[derived from AMSET without the carriers' screening of phonons (r2SCAN's bands fitted to HSE06's, with spin-orbit coupling), and from the phonons' Boltzmann equation (r2SCAN+U)] Zn2Ni3O8 (C2/m): ZT_max (p-type, T = 600 K, κph scaled from 300 K) = 0.053
[r2SCAN+rVV10] orthorhombic F5KTe (Pbcm): mass per unit volume = 3.78 g/cm³, energy relative to competing phases = -36 meV/atom, cohesive energy (E_coh) = 3.73 eV/atom [experiment: density 3.55 g/cm³ (pycnometry in perfluorotetralin)]
[r²SCAN] hexagonal GaO3Tm (P63cm): E_form = -3.08 eV/atom
[r2SCAN+rVV10] monoclinic Na3Se3Ti (C2/m): mass per unit volume = 3.32 g/cm³, energy relative to competing phases = 61 meV/atom, cohesive energy (E_coh) = 3.62 eV/atom